Simulation summary

- ordered LiGa1.5Al0.5In (Immm): HSE06 hybrid DFT volume 19 Å³/atom
- NiMn4C2As (P-6m2), (11-20)-plane biaxial strain: -0.8%: HISS density of states within about 0.2 eV of the Fermi level 0.377 states/eV per atom, spin polarisation near the Fermi level -19.81 %, largest spin moment on one atom 2.989 μB
- C20H8N2S4 (P21), at 3 GPa: rev-vdW-DF2 (remark: doubtful) hole mass (harmonic mean over directions) 1.489 m_e
- Ga6AsBi5 (C222): r2SCAN meta-GGA formation energy -0.1 eV/atom
- Ni6GaAl5 intermetallic (Cmmm): DFT (PBEsol) density of states within about 0.4 eV of the Fermi level 0.446 states/eV per atom, shear modulus (Hill average) 77.59 GPa, Young's modulus (Hill average) 202.7 GPa, Poisson's ratio (Hill average) 0.306, longitudinal speed of sound in a polycrystal 6.508 km/s, transverse speed of sound in a polycrystal 3.438 km/s
- Pd3Au2In2 intermetallic (C2/m): DFT (PBEsol) density 13.40 g/cm³, mean distance to the nearest neighbour 2.739 Å, lattice constant a 8.486 Å, lattice constant b 4.208 Å, lattice constant c 6.741 Å, β of the conventional cell 103.9 °
- H4Hg2N2BrCl (Pmm2), (001)-plane biaxial strain: +1.2%: DD-r2SCANH theoretical smallest direct gap 4.569 eV
- Ga5N3As2 (Cm): DFT (PBEsol) volume 15 Å³/atom